Computed values

| Compound | System | Theory | Remark | (+2/0) charge transition level above the VBM of amorphous InGaZn₄O₇ [eV] |
|---|---|---|---|---|
| oxygen vacancy near the a-Al₂O₃/a-InGaZn₄O₇ interface | 4-coordinated site (all Zn) in amorphous InGaZn₄O₇, 2.2 Å away from interface 1 | TASK | one site in one model; the glass itself may hold the carrier; a lower structure may be missing; the same calculation in HSE06 missed its lab check | 0.90 |